{"compound": "CuMn2O4", "space_group": "I41/amd", "system": "(110) surface", "method": "r2SCAN", "ionization energy [eV]": 4.99}